Simulation summary

Within DFT (r2SCAN), wurtzite-structure GaN containing 16.7 at.% magnesium and 8.33 at.% niobium relative to total cations (zero external stress, random alloy modelled by one Ga36Mg8Nb4N48 SQS, no domain walls) (remark: not checked against measurements) is found to have a piezoelectric constant e33 of 1.00 C/m², a piezoelectric constant e31 of -0.37 C/m², a piezoelectric constant e15 of -0.24 C/m² and a piezoelectric constant e31,f of a clamped film of -0.69 C/m². Within DFT (LDA), polar orthorhombic (Pca21) Hf0.5Zr0.5O2 with Y on 6.25% of the cation sites and compensating vacancies on 1.56% of the O sites ((111) film at +1% biaxial strain, one quasi-random Hf15Zr15Y2O63 cell, single domain, axis 1 the long one and 3 along the polarization as counted from fluorite) (remark: not checked against measurements) is found to have a piezoelectric constant e33 of -1.29 C/m², a piezoelectric constant e31 of -1.03 C/m², a piezoelectric constant e32 of -1.43 C/m², a piezoelectric constant e15 of -0.12 C/m² and a piezoelectric constant e24 of 0.75 C/m². Within DFT (PBEsol), Lu-doped polar orthorhombic Hf0.5Zr0.5O2 (Pca2₁) with Lu on 6.25% of cation sites and charge-compensating vacancies on 1.56% of O sites (fully relaxed, one Hf15Zr15Lu2O63 special quasirandom structure (SQS), single-domain, x_1 along the long axis and x_3 along P, with P referenced to fluorite) (remark: not checked against measurements) is found to have a piezoelectric constant e33 of -1.26 C/m², a piezoelectric constant e31 of -1.22 C/m², a piezoelectric constant e32 of -1.43 C/m², a piezoelectric constant e15 of -0.18 C/m² and a piezoelectric constant e24 of 0.70 C/m². Pca21-phase ZrO2 doped with 6.25% La and 3.12% Ge (cation-site basis) and containing 1.56% compensating O vacancies (O-site basis) (fully relaxed, one Zr29La2GeO63 special quasirandom structure (SQS), single-domain, x_1 along the long axis and x_3 along P, with P referenced to fluorite) was studied in DFT (r2SCAN) (remark: not checked against measurements), where its piezoelectric constant e33 equals -0.98 C/m², its piezoelectric constant e31 equals -1.25 C/m², its piezoelectric constant e32 equals -1.41 C/m², its piezoelectric constant e15 equals 0.21 C/m² and its piezoelectric constant e24 equals 0.60 C/m². Bi-doped polar orthorhombic ZrO2 (Pca2₁) with Bi on 18.8% of cation sites and charge-compensating vacancies on 4.69% of O sites (fully relaxed, one Zr26Bi6O61 special quasirandom structure (SQS), single-domain, x_1 along the long axis and x_3 along P, with P referenced to fluorite) was studied in DFT (PBEsol) (remark: not checked against measurements; a more distorted form of the stress-free polar phase is lower), where its piezoelectric constant e33 equals -1.06 C/m², its piezoelectric constant e31 equals -1.72 C/m², its piezoelectric constant e32 equals -2.48 C/m², its piezoelectric constant e15 equals -0.32 C/m² and its piezoelectric constant e24 equals 0.45 C/m². wurtzite-type GaN with boron substituted on 4.17% of the cation sites (zero external stress, random alloy modelled by one Ga46B2N48 SQS, no domain walls) was studied in r2SCAN+rVV10 (remark: not checked against measurements), where its piezoelectric constant e33 equals 0.74 C/m², its piezoelectric constant e31 equals -0.42 C/m², its piezoelectric constant e15 equals -0.28 C/m² and its piezoelectric constant e31,f of a clamped film equals -0.60 C/m². Within DFT (PBEsol), wurtzite ZnO with Be on 25% of the cation sites ((0001) film at +2% biaxial strain, one quasi-random Zn36Be12O48 cell, single domain) (remark: not checked against measurements) is found to have a piezoelectric constant e33 of 1.44 C/m², a piezoelectric constant e31 of -0.39 C/m², a piezoelectric constant e15 of -0.31 C/m² and a piezoelectric constant e31,f of a clamped film of -1.09 C/m². Within r2SCAN+rVV10, wurtzite AlN with Mg on 25% of the cation sites and Ta on 12.5% of the cation sites ((0001) film at +1% biaxial strain, one quasi-random Al30Mg12Ta6N48 cell, single domain) (remark: not checked against measurements) is found to have a piezoelectric constant e33 of 2.39 C/m², a piezoelectric constant e31 of -0.51 C/m², a piezoelectric constant e15 of -0.20 C/m² and a piezoelectric constant e31,f of a clamped film of -1.84 C/m². polar o-HfO2 co-doped on the cation sublattice with Al (6.25%) and Ta (6.25%) (fully relaxed, one Hf28Al2Ta2O64 special quasirandom structure (SQS), single-domain, x_1 along the long axis and x_3 along P, with P referenced to fluorite) was studied in r2SCAN+rVV10 (remark: not checked against measurements), where its piezoelectric constant e33 equals -1.57 C/m², its piezoelectric constant e31 equals -2.39 C/m², its piezoelectric constant e32 equals -1.68 C/m², its piezoelectric constant e15 equals -0.41 C/m² and its piezoelectric constant e24 equals 0.67 C/m². Lu-doped polar orthorhombic ZrO2 (Pca2₁) with Lu on 6.25% of cation sites and charge-compensating vacancies on 1.56% of O sites ((111)-oriented film, ε = 0% (biaxial), one Zr30Lu2O63 special quasirandom structure, monodomain, x1 along the long cell axis, x3 along P referenced to fluorite) was studied in DFT (LDA) (remark: not checked against measurements), where its piezoelectric constant e33 equals -1.48 C/m², its piezoelectric constant e31 equals -0.74 C/m², its piezoelectric constant e32 equals -1.54 C/m², its piezoelectric constant e15 equals -0.09 C/m² and its piezoelectric constant e24 equals 0.78 C/m². polar orthorhombic (Pca21) HfO2 with Zr on 75% of the cation sites (stress-free, one quasi-random Zr24Hf8O64 cell, single domain, axis 1 the long one and 3 along the polarization as counted from fluorite) was studied in DFT (PBEsol) (remark: not checked against measurements), where its piezoelectric constant e33 equals -1.50 C/m², its piezoelectric constant e31 equals -1.55 C/m², its piezoelectric constant e32 equals -1.68 C/m², its piezoelectric constant e15 equals -0.25 C/m² and its piezoelectric constant e24 equals 0.76 C/m². Within r2SCAN+rVV10, wurtzite AlN in which Be replaces 2.08% of the cations and O replaces 2.08% of the anions (zero external stress, random alloy modelled by one Al47BeN47O SQS, no domain walls) (remark: not checked against measurements) is found to have a piezoelectric constant e33 of 1.52 C/m², a piezoelectric constant e31 of -0.57 C/m², a piezoelectric constant e15 of -0.30 C/m² and a piezoelectric constant e31,f of a clamped film of -0.99 C/m². Within r2SCAN+rVV10, Gd-doped polar orthorhombic HfO2 (Pca2₁) with Gd on 6.25% of cation sites and charge-compensating vacancies on 1.56% of O sites ((001)-oriented film, ε = +3% (biaxial), one Hf30Gd2O63 special quasirandom structure, monodomain, x1 along the long cell axis, x3 along P referenced to fluorite) (remark: not checked against measurements) is found to have a piezoelectric constant e33 of -2.69 C/m², a piezoelectric constant e31 of -4.47 C/m², a piezoelectric constant e32 of -2.44 C/m², a piezoelectric constant e15 of -0.86 C/m² and a piezoelectric constant e24 of 0.20 C/m². Within DFT (r2SCAN), wurtzite AlN with Mg on 16.7% of the cation sites and Si on 16.7% of the cation sites ((0001) film at 0% biaxial strain, one quasi-random Al32Mg8Si8N48 cell, single domain) (remark: not checked against measurements) is found to have a piezoelectric constant e33 of 1.39 C/m², a piezoelectric constant e31 of -0.56 C/m², a piezoelectric constant e15 of -0.29 C/m² and a piezoelectric constant e31,f of a clamped film of -0.97 C/m². Ca-doped polar orthorhombic Hf0.5Zr0.5O2 (Pca2₁) with Ca on 6.25% of cation sites and charge-compensating vacancies on 3.12% of O sites ((111)-oriented film, ε = +2% (biaxial), one Hf15Zr15Ca2O62 special quasirandom structure, monodomain, x1 along the long cell axis, x3 along P referenced to fluorite) was studied in DFT (LDA) (remark: not checked against measurements), where its piezoelectric constant e33 equals -0.78 C/m², its piezoelectric constant e31 equals -0.68 C/m², its piezoelectric constant e32 equals -1.37 C/m², its piezoelectric constant e15 equals 0.01 C/m² and its piezoelectric constant e24 equals 0.87 C/m². Within hybrid DFT (HSE06), Pca21-phase Hf0.5Zr0.5O2 doped with 12.5% La and 6.25% Ge (cation-site basis) and containing 3.12% compensating O vacancies (O-site basis) (fully relaxed, one Hf13Zr13La4Ge2O62 special quasirandom structure (SQS), single-domain, x_1 along the long axis and x_3 along P, with P referenced to fluorite) (remark: not checked against measurements; the polar phase is strongly distorted) is found to have a piezoelectric constant e33 of -0.50 C/m², a piezoelectric constant e31 of -0.67 C/m², a piezoelectric constant e32 of -0.52 C/m², a piezoelectric constant e15 of 0.21 C/m² and a piezoelectric constant e24 of 0.97 C/m².